First-principles data

HF-assisted hydrolysis of the Si–N bond in the silicon nitride cluster model Si(NHSiH3)2F-NHSiH3 in aqueous solution, microsolvated by 3 extra waters, 1 mol/L etchant, associative route; ωB97M-V/C-PCM//B3LYP-D4 (remark: this method missed its lab check); Gibbs energy ΔG of the Si–N bond-breaking transition state TS3 at 25 °C referenced to infinitely separated reactants 34.7 kJ/mol; product-complex free energy at 25 °C, referenced to the free reactants -5.8 kJ/mol